Calculated properties

PBEsol run on hexagonal Al1 Co3 U2 (P6_3/mmc, No. 194) finished: volume = 14 Å³ per atom
PBEsol run on cubic H6 Li3 Re1 (Fm-3m, No. 225) finished: volume = 9 Å³ per atom
Stillinger-Weber (force field) run on Cd2Zn2SeTe3 (Pmm2) finished: volume = 29 Å³ per atom
CHGNet 0.3.0 (machine-learned potential) run on orthorhombic Nb1 Pd2 (Immm, No. 71), +2% uniaxial strain parallel to [100] finished: volume = 16 Å³ per atom
GFN1-xTB (tight binding) run on trigonal Pt2 S2 Se4 Ti1 (P-3m1, No. 164), ε_biax = +2% in the (0001) plane (remark: doubtful: it relaxed to a cell whose proportions differ from the given one's by over 8%) finished: volume = 18 Å³ per atom
HSE06 run on triclinic La2 Na1 S1 Se3 Tl1 (P1, No. 1) finished: volume = 30 Å³ per atom
HSE06 run on tetragonal Au1 Hf1 Mn1 (I4mm, No. 107) (remark: not the ground state) finished: volume = 18 Å³ per atom
PBEsol run on monoclinic Cr7 Ga3 (C2/m, No. 12), +1.5% uniaxial strain parallel to [010] (remark: doubtful) finished: volume = 13 Å³ per atom